## a Si dangling bond (backed by two N and one O) with added S near the interface of Si4O5N2 on Si(001), 4.1 Å into the amorphous Si4O5N2 from interface 1
DFT-HSE06 results
remark: one site in one model; the site was built around H, so may be tight; a lower structure may be missing; the passivant also bonds to other atoms; not checked against measurements
passivation reaction energy (negative if exothermic) exchanging atoms with orthorhombic S8 (Fermi level at mid-gap of Si): 0.35 eV
passivation reaction energy (negative if exothermic) from H2S, releasing H2 (Fermi level at mid-gap of Si): 0.78 eV